PBEsol gives a 2-atom Rh cluster on TiN(111), with a full layer of O in the places of the next N (unreacted with the surface) (remark: the same calculation in r2SCAN+rVV10 missed its lab check; rests on an intact structure that is metastable against reacting with the surface; an idealized termination) an energy of the heaped or upright form less the flat-lying form of 1.12 eV.